Computed values

Q: What does rVV10 give for C4H5N3O5 (P-1)?
A: The heat of formation is -0.54 eV atom⁻¹.

Task: estimate the GGA-PBEsol result for W3VCrN5 (No. 160) (remark: not the ground state).
Answer: density of states within about 0.2 eV of the Fermi energy 0.584 states/eV per atom, spin polarization around the Fermi energy 15.26 % and highest spin moment of any atom 2.369 μB

Q: What does SCAN+rVV10 give for NaCl-type CdS (+1.2% (111) biaxial strain)?
A: The E_strained − E_unstrained is 1.801 meV/atom and the average of the two in-plane principal stresses (tension taken as positive) is 1.630 GPa.

Task: estimate the GGA-PBEsol result for Li3GaTe4 (No. 121).
Answer: heat of formation -0.47 eV atom⁻¹

Q: What does TM give for RuSi (P63/mmc)?
A: The density of states within about 0.2 eV of the Fermi energy is 0.542 states/eV per atom and the energy difference ΔE with respect to the P4/nmm phase is 152.0 meV/atom.

Task: estimate the GGA-PBEsol result for Mg4La4Al3CdIn4 (No. 215).
Answer: density of states within about 0.4 eV of the Fermi energy 0.507 states/eV per atom

Q: What does r²SCAN give for Pb2SnTiO6 (No. 123)?
A: The a is 4.021 Å, the lattice constant c is 7.995 Å, the density is 8.696 g/cc and the average nearest-neighbor distance ⟨dNN⟩ is 2.140 Å.

Q: What does B3LYP give for BePb3S4 (I-42m) (on the lattice of BeHg3S4)?
A: The calculated min. direct gap is 0.232 eV.

Task: estimate the DFT-LDA result for FeCo4Zn2Sn (No. 123).
Answer: density of states within about 0.2 eV of the Fermi energy 0.505 states/eV per atom, spin polarization around the Fermi energy 16.38 %, Hill shear modulus 79.01 GPa, isotropic Young's modulus in the Voigt–Reuss–Hill (VRH) scheme 210.7 GPa, c11 355.8 GPa and c12 89.08 GPa

Task: estimate the SevenNet-0 (machine-learned potential) result for ordered NaBa0.5Sr0.25Ca0.25Bi (No. 12).
Answer: min. optical phonon freq. at Γ (imag. as negative) 25.98 cm⁻¹

Task: estimate the rVV10 result for C3H6N8 (No. 2) (remark: doubtful: the cell isn't fully relaxed).
Answer: harmonic average of the effective mass of holes over crystal directions 2.574 m₀

Q: What does GGA-PBEsol give for Ru6Cd5P (No. 71)?
A: The density of states within about 0.4 eV of the Fermi energy is 1.067 states/eV per atom, the spin polarization around the Fermi energy is -0.48 % and the highest spin moment of any atom is 0.235 μB.

Q: What does HSE give for Sn3Hg3Se5Te (No. 99) (remark: doubtful: it includes the strain energy of another functional's geometry)?
A: The heat of formation is -0.25 eV atom⁻¹.

Q: What does GGA-PBEsol give for BaSrLi2S2F2 (P4mm)?
A: The heat of formation is -2.53 eV atom⁻¹.

Q: What does rVV10 give for GeS2 (No. 137)?
A: The average electron effective mass is 0.19 m₀.

Q: What does r²SCAN give for Nb2PdPtGe2 (No. 26)?
A: The density of states within about 0.4 eV of the Fermi energy is 0.567 states/eV per atom.